Computed values

Task: estimate the r2SCAN+rVV10 result for Si$_{2}$H$_{6}$ adsorbed on hydroxylated wurtzite ZnO(0001) with 5.6 bridging OH per nm² (adsorbed as the whole molecule, 0.92 per square nanometre) (remark: the slab has an unscreened polarization field; at best metastable, as a reacted form is lower in r2SCAN+rVV10; a bond of the surface opens).
Answer: shortest Si(adsorbate)-O(surface) bond length 1.69 angstrom, largest Si-H bond length change, adsorbed minus free molecule 0.159 angstrom and largest change in silicon-silicon bond length on adsorption 0.130 angstrom